According to transition-state theory on r2SCAN+rVV10, the reaction [C2H5O]* + Hf(NMe2)4 → NMe2* + [C2H5O]Hf(NMe2)3 (Hf(NMe2)4 = tetrakis(dimethylamido)hafnium) at a full inhibitor layer of ethanol (bound by EtOH → C2H5O* + ½ H2; 5.7 per nm²) on clean Ru(0001) surface (lateral cell area 1.57 nm², under 10 Pa of gas) (remark: not checked against measurements; from a constrained structure, not a true saddle; the top may be a constrained point on the way into the layer; with estimated vibrations) has a log10(A / s⁻¹) for the reaction from the adsorbed state at 250 °C of 9.0 and a log10 of the first-order rate constant for reaction of the adsorbed species, in s⁻¹, at 250 °C of -7.7.
According to transition-state theory on r2SCAN+rVV10, the reaction O-[C6H15Si]* + Ru(EtCp)2 → O-Ru(EtCp)* + [C6H15Si]EtCp (Ru(EtCp)2 = bis(ethylcyclopentadienyl)ruthenium) at a full inhibitor layer of butyl(dimethylamino)dimethylsilane (bound by SiMe2(nBu)(NMe2) + H* → SiC6H15* + C2H7N; 0.7 per nm²) on methylated a-SiO2 (SiOCH model) with 2.8 Si-CH3 and 1.4 OH per nm² (lateral cell area 1.45 nm², under 10 Pa of gas) (remark: not checked against measurements; a higher saddle may lie on the way; from a constrained structure, not a true saddle; one patch of a glass that a learned potential made; the slab may have a lower form; with estimated vibrations) has a log10(A / s⁻¹) for the reaction from the adsorbed state at 250 °C of 13.2 and a log10 of the first-order rate constant for reaction of the adsorbed species, in s⁻¹, at 250 °C of -22.4.
According to transition-state theory on r2SCAN+rVV10, the reaction [C5H7O2]* + HfCl4 → Cl* + [C5H7O2]HfCl3 at a full inhibitor layer of acetylacetone (enol) (bound by Hacac + NH2* → C5H7O2* + NH3; 3.4 per nm²), less one molecule per cell, on amorphous Si3N4 with 4.3 NH2 and 4.3 NH per nm² (1.16 nm² cell, gas at 10 Pa) (remark: not checked against measurements; an unconfirmed saddle; its edge-sharing tetrahedra may be unusually reactive; one patch of a glass that a learned potential made; the slab has a lower form; with estimated vibrations) has a log10(A / s⁻¹) for the reaction from the adsorbed state at 250 °C of 13.1 and a log10 of the first-order rate constant for reaction of the adsorbed species, in s⁻¹, at 250 °C of -7.6.
At the transition-state theory on r2SCAN+rVV10 level, the reaction Hthd → thd* + H* (by O-H scission; Hthd = 2,2,6,6-tetramethyl-3,5-heptanedione (enol)) on amorphous HfO2 with 6.7 OH per nm² (2.39 nm² cell, gas at 10 Pa) (remark: this method missed its lab check on sticking probabilities; a lower path may exist; an unconfirmed saddle; one patch of a glass that a learned potential made; other bonds change too; with estimated vibrations) shows a log10(A / s⁻¹) for the reaction from the adsorbed state at 250 °C of 13.0 and a log10 of the first-order rate constant for reaction of the adsorbed species, in s⁻¹, at 250 °C of 12.8.
At the transition-state theory on r2SCAN+rVV10 level, the reaction [C4H10O3P]* + Ru(tmm)(CO)3 → [C4H10O3P]Ru(tmm)(CO)2* + CO (Ru(tmm)(CO)3 = tricarbonyl(trimethylenemethane)ruthenium) at a full inhibitor layer of butylphosphonic acid (bound by BuPO3H2 → PC4H10O3* + ½ H2; 5.6 per nm²), less one molecule per cell, on TiN(100) (clean surface) (lateral cell area 1.78 nm², under 10 Pa of gas) (remark: not checked against measurements; from a constrained structure, not a true saddle; with estimated vibrations) shows a log10(A / s⁻¹) for the reaction from the adsorbed state at 250 °C of 11.3 and a log10 of the first-order rate constant for reaction of the adsorbed species, in s⁻¹, at 250 °C of -26.7.
At the transition-state theory on r2SCAN+rVV10 level, the reaction Ru(EtCp)(dmpd) → C14H19Ru* + H* (by C-H scission; Ru(EtCp)(dmpd) = (2,4-dimethylpentadienyl)(ethylcyclopentadienyl)ruthenium) on bare W(110) (1.13 nm² cell, gas at 10 Pa) (remark: this method missed its lab check on sticking probabilities; crowded by its periodic images; from a constrained structure, not a true saddle; the adsorbed molecule has a nearly broken bond; with estimated vibrations) shows a log10(A / s⁻¹) for the reaction from the adsorbed state at 250 °C of 14.5 and a log10 of the first-order rate constant for reaction of the adsorbed species, in s⁻¹, at 250 °C of -6.3.
At the transition-state theory on r2SCAN+rVV10 level, the reaction [C2H3O2]* + MoOCl4 → Cl* + [C2H3O2]MoOCl3* at a full inhibitor layer of acetic acid (bound by AcOH + OH* → C2H3O2* + H2O; 5.4 per nm²), less one molecule per cell, on a-Al2O3 (7.2 OH/nm²) (lateral cell area 1.11 nm², under 10 Pa of gas) (remark: not checked against measurements; one patch of a glass that a learned potential made; the reference layer relaxed to a lower form; the slab has a lower form; with estimated vibrations) shows a log10(A / s⁻¹) for the reaction from the adsorbed state at 400 °C of 13.2 and a log10 of the first-order rate constant for reaction of the adsorbed species, in s⁻¹, at 400 °C of -2.5.
At the transition-state theory on r2SCAN+rVV10 level, the reaction Ru(tmm)(CO)3 → Ru(tmm)(CO)2* + CO* (Ru(tmm)(CO)3 = tricarbonyl(trimethylenemethane)ruthenium) at a full inhibitor layer of pyridine (bound by pyridine → C5H4N* + ½ H2; 4.6 per nm²) on clean Mo(110) surface (lateral cell area 1.54 nm², under 10 Pa of gas) (remark: not checked against measurements; from a constrained structure, not a true saddle; with estimated vibrations) shows a log10(A / s⁻¹) for the reaction from the adsorbed state at 250 °C of 10.8 and a log10 of the first-order rate constant for reaction of the adsorbed species, in s⁻¹, at 250 °C of -17.7.
According to transition-state theory on r2SCAN+rVV10, the reaction Hf(NMe2)4 → Hf(NMe2)3* + NMe2* (Hf(NMe2)4 = tetrakis(dimethylamido)hafnium) at a full inhibitor layer of ethanol (bound by EtOH → C2H5O* + ½ H2; 4.7 per nm²) on bare Cu(111) (1.48 nm² cell, gas at 10 Pa) (remark: not checked against measurements; from a constrained structure, not a true saddle; includes a rearrangement of the surface; the inhibitors move aside, over an unknown barrier; with estimated vibrations) has a log10(A / s⁻¹) for the reaction from the adsorbed state at 250 °C of 9.9 and a log10 of the first-order rate constant for reaction of the adsorbed species, in s⁻¹, at 250 °C of -3.0.